Calculated properties

r2SCAN meta-GGA gives HfSn3S5Se3 [R3m, No. 160] a mean electron mass of 0.40 m_e.
SCAN gives hexagonal trisodium phosphide [P6_3/mmc, No. 194] a mean electron mass of 0.14 m_e.
r2SCAN meta-GGA predicts that Ca3SSe2 [Immm] (remark: doubtful) has a mean electron mass of 0.41 m_e.
MGGAC gives MgGa2SiSb4 [I-42m] (remark: doubtful) a mean electron mass of 0.16 m_e.